ZrNiSn half-Heusler, (110) facet, 10.7 Å slab
functional: PBEsol
⟨dNN⟩: 2.560 Å
separation of the film's two opposite outermost atomic planes: 8.743 Å
min. internuclear distance: 2.514 Å

rock-salt ScS, (110) facet, 7.3 Å slab
functional: r²SCAN
⟨dNN⟩: 2.539 Å
separation of the film's two opposite outermost atomic planes: 5.691 Å
min. internuclear distance: 2.463 Å

ordered CoGe₀.₅Si₀.₅ (P2₁), (001) facet, 9.0 Å slab
functional: PBEsol
⟨dNN⟩: 2.278 Å
separation of the film's two opposite outermost atomic planes: 8.313 Å
min. internuclear distance: 2.206 Å

D03-ordered Fe₃Al, (110) facet, 6.0 Å slab
functional: PBEsol
⟨dNN⟩: 2.421 Å
separation of the film's two opposite outermost atomic planes: 4.235 Å
min. internuclear distance: 2.378 Å

GaAlNP (P3m1), (112̄0) facet, 10.6 Å slab
functional: PBE
⟨dNN⟩: 2.000 Å
separation of the film's two opposite outermost atomic planes: 9.945 Å
min. internuclear distance: 1.807 Å

ordered FeSe₀.₅Te₀.₅ (Pmmn), (100) facet, 5.8 Å slab
functional: PBEsol
⟨dNN⟩: 2.366 Å
separation of the film's two opposite outermost atomic planes: 4.115 Å
min. internuclear distance: 2.289 Å

ordered SnS₀.₅Te₀.₅ (Cm), (010) facet, 8.5 Å slab
functional: PBEsol
⟨dNN⟩: 2.725 Å
separation of the film's two opposite outermost atomic planes: 6.514 Å
min. internuclear distance: 2.635 Å

vulcanite (CuTe) (Pmmn), sheet, 1 layer
functional: PBE+D3(BJ)
⟨dNN⟩: 2.591 Å
out-of-plane distance between the outermost atoms: 3.897 Å
a-axis lattice constant: 3.181 Å
unit cell dimension b: 3.954 Å